Simulation summary

| compound | space group | case | method | result | experiment |
|---|---|---|---|---|---|
| TiSiGe | F222 | - | GGA-PBEsol | volume per atom 14.7 Å3/atom | - |
| S1 Se1 W1 | - | nanosheet | r²SCAN | calculated widest band gap in the vicinity of the Fermi level 1.810 eV; calculated E<sub>LUMO</sub> − E<sub>HOMO</sub> 1.810 eV | - |
| CaC<sub>2</sub>-II | C2/c | (010) face, 4.1 Å film | GGA-PBEsol | electron affinity χ 2.57 eV | - |
| Na1 Nb1 O3 | R3c | - | GGA-PBE | enthalpy of formation -2.51 eV atom⁻¹ | Na1 Nb1 O3 (rhombic, Pbcm): formation enthalpy = -1325 kJ/mol (298 K) |